Computed values

SrGeF6 (P312) | GAM | volume 16.0 Å³/atom
Fr2Te3 (Cmc21), (110) surface, 6.9 Å film | PBEsol | ionization potential 4.01 eV
MoPt3Cu2(101) slab (P4/mmm, no. 123), 5.3 Å thin film | HSE06 (remark: doubtful: it includes the strain energy of another functional's geometry) | surface energy 1.95 J/m2
Mg6YAg4 (P-6m2), neutral Ag vacancy (9-fold site), 33-atom cell | r2SCAN | density of states within about 0.4 eV of the Fermi level 0.405 states/eV per atom
Ba4Zn (I4/m, no. 87) | r2SCAN+SOC | density of states within about 0.4 eV of the Fermi level 1.153 states/eV per atom
Pd5CdP (P4/mmm, no. 123), phosphorus-site sulfur (SP), sublattice concentration 1/4 | r2SCAN+SOC | substitution energy 1.00 eV
SnGe2Si13 (Cm, no. 8), neutral silicon monovacancy (VSi) (site 3 of 9), vs. pure elements, 32 atoms/cell | PET-OMat-S (machine-learned potential) | formation energy 3.13 eV
HfPt2O6(10-10) slab (P-31m, no. 162), 13.5 Å thin film | r2SCAN | work function 5.86 eV
ZnMoO4 (zinc molybdenum oxide) (P2_1/c, no. 14) | HSE06 | formation energy -1.85 eV/atom [measured: ZnMoO4 (P-1): formation enthalpy -1139.7 kJ/mol, or -1.9687 eV/atom]
Sc6PtSe2(10-10) slab (P-62m, no. 189), 6.5 Å thin film | optB88-vdW | density of states within about 0.2 eV of the Fermi level 1.394 states/eV per atom
Cd3Zn3Se5Te (Cm, no. 8), neutral cadmium monovacancy (VCd) (site 2 of 3), vs. pure elements, 36 atoms/cell | PBEsol | formation energy 2.88 eV
ScNbC2 (P6_3/mmc, no. 194) | r2SCAN | density of states within about 0.2 eV of the Fermi level 0.171 states/eV per atom